Crystal & Space group & Case & Theory & Remark & Result \\
\hline
trigonal ZrIrAs & P31m, trigonal & neutral arsenic-site vacancy (next to 3 Ir and 6 Zr), calculated in a cell of 27 atoms & GGA-PBEsol & - & density of states within about 0.4 eV of the Fermi energy 0.596 states/eV per atom \\
KNa2NiO2 & I4/mmm & Mn substituting for Ni, 1 in 5 & GGA-PBEsol & - & density of states within about 0.4 eV of the Fermi energy 0.387 states/eV per atom; spin polarization near the Fermi level -94.63 %; net magnetic moment of the simulation cell (spin only) 8 μ_B \\
Mg3NbIr4 & P4/mmm & - & LDA & - & density of states within about 0.4 eV of the Fermi energy 0.272 states/eV per atom \\
orthorhombic MoSi2 & Pnma, orthorhombic & substitutional rhenium on the molybdenum site, dopant: Re, 25% & rVV10 & - & density of states within about 0.4 eV of the Fermi energy 0.204 states/eV per atom \\
orthorhombic RuB2 & - & substitutional yttrium on the ruthenium site, on 1 of 8 sublattice sites & AM05 & - & density of states within about 0.4 eV of the Fermi energy 0.306 states/eV per atom \\
monoclinic TaNb4Si3 & C2/c, monoclinic & - & GAM & - & density of states within about 0.4 eV of the Fermi energy 0.573 states/eV per atom \\
orthorhombic CrIr2Rh & Ama2, orthorhombic & substitutional ruthenium on the rhodium site, on 1 of 8 sublattice sites & GGA-PBEsol & - & density of states within about 0.4 eV of the Fermi energy 0.888 states/eV per atom; net magnetic moment of the simulation cell (spin only) 0.004 μ_B; largest single-site spin moment (m_max) 0.001 μ_B \\
tetragonal Si4CGe3 & P-4m2, tetragonal & substitutional tin on the germanium site (site 1 of 2), on 1 of 12 sublattice sites & GFN1-xTB (tight binding) & - & density of states within about 0.4 eV of the Fermi energy 0.087 states/eV per atom \\
rhombohedral Ge2MnSe4 & R-3m, rhombohedral & substitutional aluminum on the manganese site, on 1 of 4 sublattice sites & rVV10 & - & density of states within about 0.4 eV of the Fermi energy 0.342 states/eV per atom; spin polarization near the Fermi level 1.27 %; net magnetic moment of the simulation cell (spin only) 8.898 μ_B; largest single-site spin moment (m_max) 3.145 μ_B \\
tetragonal ScRh2Pt & P4/mmm, tetragonal & substitutional titanium on the scandium site, on 1 of 8 sublattice sites & GGA-PBEsol & - & density of states within about 0.4 eV of the Fermi energy 0.854 states/eV per atom \\
orthorhombic Mg2Pt3Al & Cmmm, orthorhombic & substitutional cadmium on the magnesium site (site 3 of 3), on 1 of 12 sublattice sites & GGA-PBEsol & - & density of states within about 0.4 eV of the Fermi energy 0.232 states/eV per atom \\
cubic Ni6Ga2N & Fm-3m, cubic & - & r²SCAN & - & density of states within about 0.4 eV of the Fermi energy 0.601 states/eV per atom \\
2H-NbS2 & - & substitutional rhenium on the niobium site, dopant: Re, 25% & LDA & - & density of states within about 0.4 eV of the Fermi energy 0.630 states/eV per atom \\
LaIrAuAl5 & Imm2 & - & r²SCAN & - & density of states within about 0.4 eV of the Fermi energy 0.304 states/eV per atom \\
monoclinic CaFe4Al8 & C2/m, monoclinic & neutral boron in an interstitial position, calculated in a cell of 26 atoms & optB88-vdW & - & density of states within about 0.4 eV of the Fermi energy 0.560 states/eV per atom; spin polarization near the Fermi level -23.50 %; net magnetic moment of the simulation cell (spin only) 9.65 μ_B; largest single-site spin moment (m_max) 1.337 μ_B \\
Sn4AsTe2S & P2/m & neutral S-on-Te antisite (site 1 of 2), 32-atom cell & r2SCAN+rVV10 & - & density of states within about 0.4 eV of the Fermi energy 0.346 states/eV per atom \\
tetragonal Ti2VCN2 & I4/mmm, tetragonal & - & r²SCAN & - & density of states within about 0.4 eV of the Fermi energy 0.410 states/eV per atom \\
orthorhombic Pd3B & Pnma, orthorhombic & substitutional nickel on the palladium site (14-fold site), on 1 of 24 sublattice sites & HSE12 & - & density of states within about 0.4 eV of the Fermi energy 0.252 states/eV per atom \\
rhombohedral Hf2V3Pt & R-3m, rhombohedral & neutral platinum-on-hafnium antisite defect, calculated in a cell of 24 atoms & TM & - & density of states within about 0.4 eV of the Fermi energy 1.046 states/eV per atom \\
tetragonal YFeC & P4_2/mmc, tetragonal & - & LDA & - & density of states within about 0.4 eV of the Fermi energy 0.800 states/eV per atom; spin polarization near the Fermi level -41.38 %; largest single-site spin moment (m_max) 1.453 μ_B \\
Sc5CO5 & C2/m & - & r2SCAN+D3(BJ) & - & density of states within about 0.4 eV of the Fermi energy 0.184 states/eV per atom \\
orthorhombic Pd2Au5Ag & Pbam, orthorhombic & - & LDA & - & density of states within about 0.4 eV of the Fermi energy 0.359 states/eV per atom \\
Cr2GaC MAX phase & - & - & HISS & - & density of states within about 0.4 eV of the Fermi energy 0.268 states/eV per atom \\
tetragonal Ir3Ga2Al & P4/mmm, tetragonal & substitutional tin on the gallium site, on 1 of 8 sublattice sites & r²SCAN & doubtful: the average over energy may be far from the value at the Fermi level itself, and can even change the other way & density of states within about 0.4 eV of the Fermi energy 0.260 states/eV per atom \\